According to r2SCAN meta-GGA, a Ga atom (bonded to 4 O at 1.80 to 1.85 Å) in amorphous InGaZnO4 of low density (5.53 g/cm³) (defect-free, quenched sample 7) (remark: such values missed their lab check; a learned potential made the glass) has a ⁷¹Ga QCC (C_Q) of 15.0 MHz and an asymmetry η_Q of the quadrupole coupling tensor of 0.29.